Computed values

1. bare hexagonal La2O3(0001), C atom (bonded to 3 H and N; one of 4 alike) of intact adsorbed SiMe2(NMe2)2, coverage 0.83 per nm²: r²SCAN on r²SCAN+rVV10 geometries (remark: a little less sure, as it converged slowly) Bader charge of C (with the core hole, counting its charge) -0.77 e, adsorbate's gain of Bader electrons with the core hole (which overstates the charge transfer) 0.15
2. bare Si(111) reconstructed 2×2 with adatoms and rest atoms, C atom (bonded to H and 2 C, and to Si of the surface; one of 2 alike) of intact adsorbed aniline, coverage 0.65 per nm²: r²SCAN on r²SCAN+rVV10 geometries (remark: the real surface's full reconstruction is left out) Bader charge of C (ground state) -0.53 e, Bader charge of C (with the core hole, counting its charge) -1.35 e, adsorbate's gain of Bader electrons with the core hole (which overstates the charge transfer) 0.45, range of the initial-state C 1s shifts over the like atoms (highest less lowest) 0.08 eV